Q: What does rev-vdW-DF2 give for O interstitial within a freestanding 2H-MoS$_{2}$ monolayer (remark: the same atoms are lower as another defect; not checked against measurements)?
A: The formation energy when neutral (from O2 gas) is 0.94 eV.